With N12, we obtain for the (110) surface of Ru5GeSi4 (P4/mmm) (8.3 Å film) a density of states within about 0.2 eV of the Fermi level of 0.420 states/eV per atom.

With DFT-PBEsol, we obtain for the (010) surface of FeCo6Ga3 (P21/m) (4.0 Å film) a work function of 4.77 eV.